Task: estimate the r2SCAN+rVV10 result for the reaction OH* + BuSH → SBu* + H2O (BuSH = butanethiol) on amorphous HfO2 with 6.7 OH per nm² (1.19 nm² cell) (remark: one patch of a glass that a learned potential made).
Answer: Hf–O separation at the saddle point for the bond that breaks 2.22 Å, TS imaginary frequency (lower bound) 748 cm-1 and zero-point energy difference between the transition state and the separated reactants -0.04 eV